PBEsol gives CuPt-type As$_2$GaIn a volume of 25.5 Å³/atom.